formula; symmetry; system; theory; remark; result
La2Ag2SiSn; P3m1; (11-20) surface, 7.0 Å film; PBEsol; -; density of states within about 0.2 eV of the Fermi level 0.684 states/eV per atom
Nb2W8Mo; C2/m; -; r2SCAN; -; "lattice constant a 16.27 Å; lattice constant b 3.181 Å; lattice constant c 7.130 Å; density 16.34 g/cm³; mean distance to the nearest neighbour 2.733 Å; β of the conventional cell 105.2 °"
AuCuGa2O4(11-20) slab; P-6m2; 6.0 Å thick film; r²SCAN+D4; -; calculated band gap 0.69 eV
Y3AsS2; Immm; (100) surface, 7.9 Å film; PBEsol; -; calculated band gap 0.00 eV
RhPt2; I41/amd; -; HSE06; -; calculated band gap 0.00 eV
CoPt2(100) slab; I4/mmm; 5.4 Å thick film; HSE06; -; magnetic moment 0.97 μB per atom
PtPdCu6; P4/mmm; Zn_{Pd}, 1 out of 4; r2SCAN; -; "lattice constant a 3.670 Å; lattice constant c 7.354 Å; mean distance from the doped site to its 12 nearest neighbours 2.576 Å; change in volume per atom -0.459 %"
Hf2RuAl3(10-10) slab; P63/mmc; 13.6 Å thick film; PBEsol; -; surface energy 1.85 J/m²
ordered Ta1.5Nb0.5Mo(110) slab; P4/mmm; 4.5 Å thick film; PBEsol; -; work function 4.57 eV
Ta5W(010) slab; Cmmm; 20.8 Å thick film; r2SCAN; -; surface energy 2.62 J/m²
Cu8TeSe3S4; P1; -; r2SCAN; -; volume 19.0 Å³ per atom
Sc5As3Se3; Pmm2; -; rMS-RPBEl; -; electron effective mass 1.47 electron masses
RbCl3(100) slab; P-1; 16.5 Å thick film; HSE06; -; electron affinity 3.90 eV
Bi2Sb2S3; R-3m; neutral V_{S} (6-fold site), 28-atom supercell, referenced to the pure elements; rVV10; -; formation energy 2.26 eV
Co3RhSb8; P1; -; PBEsol; -; formation energy -0.29 eV per atom
Ru2Co3; C2/m; -; r²SCAN+rVV10; -; magnetic moment 1.51 μB per atom
Sr2CaI6; C2/m; -; r²SCAN+D3(BJ); -; hole mass (harmonic mean over directions) 0.808 m_e
Mg2GaAlIn2O8; Cm; -; RS-DDH; -; calculated band gap 4.31 eV
Co5Pd3; P3m1; (11-20) surface, 5.2 Å film; PBEsol; -; "density of states within about 0.2 eV of the Fermi level 1.104 states/eV per atom; spin polarisation near the Fermi level -73.22 %; largest spin moment on one atom 1.995 μB"
MgPb2S3; P-3m1; (11-20) surface, 12.0 Å film; HISS; doubtful: the cells may differ in a second way, such as a distortion that only some of them made, so their differences needn't come from the stated change; calculated band gap 2.45 eV
PtAu3In2(100) slab; C2/m; 19.0 Å thick film; HISS; -; density of states within about 0.2 eV of the Fermi level 0.247 states/eV per atom
Co6NiCu5; Pm; -; LDA; -; "density of states within about 0.4 eV of the Fermi level 1.109 states/eV per atom; spin polarisation near the Fermi level -64.17 %; largest spin moment on one atom 1.611 μB"
Ca2LaInS4; P2/m; -; HSE06; -; electron effective mass 0.52 electron masses
CaRhBi(001) slab; Pnma; 15.9 Å thick film; HSE06; doubtful: it includes the strain energy of another functional's geometry; surface energy 0.97 J/m²
Sc5PtAu4(110) slab; P4/mmm; 9.4 Å thick film; HSE06; doubtful; density of states within about 0.2 eV of the Fermi level 0.554 states/eV per atom
Sc2Hf3N4(10-11) slab; P-3m1; 10.8 Å thick film; rev-vdW-DF2; doubtful: it includes the strain energy of another functional's geometry; surface energy 2.50 J/m²
NbMnPd14; P4/mmm; neutral V_{Pd} (site 3 of 5), 32 atoms/cell; PBEsol; -; "density of states within about 0.4 eV of the Fermi level 1.058 states/eV per atom; spin polarisation near the Fermi level -0.61 %; net spin moment of the cell 9.108 μB; largest spin moment on one atom 3.888 μB"
NbMoSi(001) slab; Pnma; 4.0 Å thick film; r2SCAN; -; density of states within about 0.2 eV of the Fermi level 0.888 states/eV per atom
La3InSn3; P-1; neutral V_{In}, 28 atoms/cell; r2SCAN; -; density of states within about 0.4 eV of the Fermi level 0.691 states/eV per atom
Al3In2P2Sb3; Imm2; -; SCAN+rVV10; -; hole mass (harmonic mean over directions) 0.174 m_e
GaSiO3; P-31m; (10-11) surface, 10.1 Å film; LDA; -; electron affinity 4.07 eV
Sr2HfAlO6; Fm-3m; Ca_{Sr}, 1 out of 8; MS-B86bl; doubtful: it includes the strain energy of another functional's geometry; substitution energy 0.28 eV